DFT results

r2SCAN run on YCoGe3 (yttrium cobalt germanide) (I4mm, No. 107) finished: ε′(633 nm) = 1.5, imaginary part of the relative permittivity at 633 nm = 28
r2SCAN run on Zr2Ag3Au2 intermetallic (Cmmm, No. 65) finished: ε′(633 nm) = -8.9, imaginary part of the relative permittivity at 633 nm = 17
r2SCAN run on Au4Zn intermetallic (I4/m, No. 87) finished: ε′(633 nm) = -14, imaginary part of the relative permittivity at 633 nm = 3.0
r2SCAN run on MgHfPd2Ga2 intermetallic (P-3m1, No. 164) finished: ε′(633 nm) = -3.0, imaginary part of the relative permittivity at 633 nm = 16